{"formula": "Zr5Fe4Rh", "sg": "P4/mmm", "case": "(110) slab, 6.7 Å film", "xc": "HSE06", "remark": "doubtful", "E_vac − EF [eV]": 4.05}
{"formula": "La2Pd4Sb3As", "sg": "P-4m2", "case": "neutral Pd vacancy (site 2 of 3), 30-atom cell, from the pure elements", "xc": "PBEsol", "energy of formation [eV]": 1.19}
{"formula": "La4SeS3O4", "sg": "Cm", "xc": "PBEsol", "mean nearest-neighbour distance of S [angstrom]": 2.159, "mean nearest-neighbour distance of Se [angstrom]": 2.248}
{"formula": "CoCu2Al4", "sg": "R-3m", "case": "neutral Co vacancy defect, 28-atom cell, from the pure elements", "xc": "PBEsol", "energy of formation [eV]": 1.55}
{"formula": "PtTa2Se6", "sg": "C2/m", "xc": "r2SCAN+D3(BJ)", "calculated band-gap energy [eV]": 0.00}
{"formula": "CsCaInBr6", "sg": "P312", "case": "Rb at the Cs position, 1 in 6", "xc": "HSE06", "substitution energy E_sub [eV]": 0.18}
{"formula": "B5SbAs4", "sg": "R3m", "case": "(11-20) slab, 5.2 Å film", "xc": "PBEsol", "E_surf [J/m^2]": 1.52}
{"formula": "Ti2TaB6", "sg": "P6/mmm", "case": "C at the B position, 1 in 18", "xc": "HSE06", "remark": "doubtful", "substitution energy E_sub [eV]": 2.32}
{"formula": "Fe2Co5Ni4Pd", "sg": "C2/m", "xc": "r2SCAN", "remark": "doubtful: it includes the strain energy of another functional's geometry", "formation energy referenced to the C2/m phases of Fe2Co5Ni5 and Fe2Co5Pd5 [meV atom⁻¹]": 6.145}
{"formula": "Y8Si3Te3Se", "sg": "R-3m", "case": "neutral H at an interstitial site, 30-atom cell", "xc": "r2SCAN", "largest displacement of a host atom [angstrom]": 0.120}
{"formula": "Pt12AgZn3", "sg": "P4/mmm", "case": "neutral Zn-on-Pt antisite (site 2 of 5), 32-atom cell, from the pure elements", "xc": "PET-OMAD-S (machine-learned potential)", "energy of formation [eV]": -0.68}
{"formula": "Ti3Zn2Ga", "sg": "Cmmm", "xc": "MACE-MPA-0 (machine-learned potential)", "Hill-averaged shear modulus GH [GPa]": 60.78, "aggregate Young's modulus Y (VRH) [GPa]": 156.3, "Poisson's ratio (Hill)": 0.286, "isotropic aggregate VP [km/s]": 5.768, "transverse sound velocity vt of the polycrystalline aggregate [km/s]": 3.157, "elastic Debye temperature θD [K]": 419.3}
{"formula": "TaSi2C3", "sg": "Cmc21", "case": "(010) slab, 8.5 Å film", "xc": "TASK", "mean density of states in a window of roughly ±0.2 eV centred on EF [states/eV per atom]": 0.346}
{"formula": "Sr2Zn4GeSi3", "sg": "P-4m2", "case": "neutral O at an interstitial site, 30-atom cell, from the pure elements", "xc": "HSE06", "remark": "doubtful: it includes the strain energy of another functional's geometry", "energy of formation [eV]": -3.01}
{"formula": "Ta2CrPd9", "sg": "P4/mmm", "case": "neutral Cr-on-Ta antisite, 24-atom cell, from the pure elements", "xc": "MACE-MPA-0 (machine-learned potential)", "energy of formation [eV]": 0.75}
{"formula": "AgZnCdTlS4", "sg": "I-4", "xc": "PBEsol", "bulk modulus K [GPa]": 64}